{"compound": "interstitial C near the interface of SiO2 on the polar faces of 4H-SiC", "system": "6.1 Å into the 4H-SiC from interface 2, the C face, (000-1), of 4H-SiC against SiO2, bonded to 1 C + 2 Si at charge +2, bonded to 4 Si at charge -2", "method": "r2SCAN", "remark": "one site in one model; a lower state of another sort isn't counted; the defect moves or rebonds away from this site; its depth differs with its charge; the same calculation in HSE06 missed its lab check", "effective electron correlation energy, U_eff, of the defect in charge state -1 [eV]": 0.03}